Calculated properties

At the HSE level, Au1 La1 Sb2 Zn1 [P3m1, #156] (remark: without LO-TO splitting) shows a highest zone-center phonon of 178 cm-1.
According to MACE-MPA-0 (machine-learned potential), C40 chromium disilicide [P6_222, #180] (ε = +4.5% along [11-20], all other strain components zero) has a lowest optical phonon at the zone centre (negative if imaginary) of 171.9 cm⁻¹.
According to MACE-MPA-0 (machine-learned potential), Ag1 Cu1 Ni1 Ta1 [I-4m2, #119] has a shear modulus (Hill average) of 50.94 GPa, a Young's modulus (Hill average) of 139.0 GPa, an elastic constant C11 of 191.9 GPa, an elastic constant C12 of 157.6 GPa, an elastic constant C13 of 151.7 GPa and an elastic constant C33 of 234.2 GPa.
At the GGA-PBEsol level, ZnSnSb2 [I-42d] shows a highest zone-centre vibration of the computed cell of 201.4 cm⁻¹.
According to HSE, H2 Hf1 Se1 [R3m, #160] (-2.25% (0001) biaxial strain) has a strain normal to the (0001) plane of 0.713 %.
At the DFT-LDA level, Al2 Cs1 K1 Si2 [P4mm, #99] shows a formation energy of -0.14 eV/atom.
At the rev-vdW-DF2 level, BaCaSb2N2 [P-4m2] shows a calculated band gap of 0.00 eV.
According to HSE, Ge1 Sc2 Te1 [P6_3/mmc, #194] has a calculated band gap of 0.00 eV.
At the DD-RSH-CAM level, ordered Sc0.5In0.5N [R3m, #160] (-1.5% (0001) biaxial strain) shows a calculated band gap of 2.38 eV.
At the GGA-PBEsol level, As2 Ba1 Co1 Ru1 [I-4m2, #119] shows a bulk modulus of 87 GPa.
At the PET-OMAD-S+D3(BJ) (machine-learned potential) level, Cd2 S3 Te1 Zn2 [R3m, #160] (remark: without LO-TO splitting) shows a highest zone-center phonon of 341 cm-1.
According to PBE0, Al4 As3 B1 Sb2 [R3m, #160] (pressurized to 0.5 GPa) has a calculated band gap of 0.51 eV.
At the r²SCAN level, MgSeO [P213] shows a transverse speed of sound in a polycrystal of 3.317 km/s and an elastic Debye temperature of 446.5 K.
At the HSE06+D3(BJ) level, At3 Br1 N4 Sn4 [Fmm2, #42] shows a calculated band gap of 0.92 eV.
According to DFT-LDA, C6 Ge1 Si5 [P31m, #157] (remark: doubtful: it includes the strain energy of another functional's geometry) has a formation energy of -0.14 eV/atom.
At the r2SCAN+rVV10 level, Au5 Co1 [Cmmm, #65] (remark: not the ground state) shows a density of states within about 0.2 eV of the Fermi level of 0.315 states/eV per atom, a spin polarisation near the Fermi level of -20.93 % and a largest spin moment on one atom of 2.051 μB.